DFT results

BCl₂Zr₂ (P-3m1, no. 164) | optB86b-vdW | formation energy from the elements -1.6 eV/atom
Al4B6O15 (R3) | r2SCAN | atomic volume 10 Å^3/atom
magnesium indium telluride (I-4, no. 82) | r2SCAN | net magnetic moment μ 0.0 Bohr magnetons per atom
InPb₂Rh₃ (P-6m2, no. 187) | PBEsol, from the Fermi surface | average plasma frequency ωp 4.24 eV